First-principles data

At the r2SCAN level, tetragonal YNi$_{2}$B$_{2}$C in I4/mmm, No. 139 shows a volume per atom of 10.7 Å³/atom. According to r2SCAN+U, CaLaFeTaO6 in Pc has a volume per atom of 12.6 Å³/atom. According to r2SCAN, Ti2Ge3Si in Pmma has a volume per atom of 15.6 Å³/atom. At the r2SCAN level, orthorhombic ordered Sn$_{0.5}$Ge$_{0.5}$O$_{2}$ in Cmmm, No. 65 shows a volume per atom of 10.7 Å³/atom.